strontium bromide (Pnma, #62) by the RPA on a second structure type (on r²SCAN's orbitals) → ΔE_RPA (rutile − this phase) 39 meV/atom, abs(ΔE_RPA) relative to the rutile phase 39 meV/atom